Simulation summary

formula & case & theory & remark & log10 of the rate constant of the forward reaction in s⁻¹ at 200 °C & log10 of the rate constant of the forward reaction in s⁻¹ at 300 °C & log10 of the rate constant of the forward reaction in s⁻¹ at 400 °C \\
\hline
SiH$_{3}$Cl* → SiH$_{3}$* + Cl* on Co/Si-terminated CoSi(100) with 8.5 Cl/nm² preadsorbed & 1.17 nm² of surface per periodic cell & harmonic transition-state theory on r2SCAN+rVV10//rev-vdW-DF2 & the same calculation in rev-vdW-DF2 missed its lab check on clean surfaces' barriers; the surface itself rearranges; an adsorbed state may be short-lived; the saddle has no imaginary mode on a rigid slab; the layer rearranges into a higher form than its reference, and a lower one may exist; the slab's lower magnetic state isn't used & -25.9 & -19.6 & -15.2 \\